Simulation summary

## Bi3PTe2Br2 (R3m)
rev-vdW-DF2 results
total magnetic moment per atom: 0.00 μ_B/atom

## BeGeO₃ (#39)
DD-RSH-CAM with spin-orbit coupling results
computed bandgap: 8.41 eV